r²SCAN predicts that LaNi2Si2O (I4/mmm) has a volume of 14.5 Å³/atom.